Calculated properties

r²SCAN gives TaNi₃ (Pmmn) (-1% biaxial strain parallel to (001)) a density of states within about 0.2 eV of the Fermi level of 0.576 states/eV per atom, an energy relative to the unstrained cell of 3.142 meV/atom and a mean in-plane stress, positive in tension of -4.077 GPa.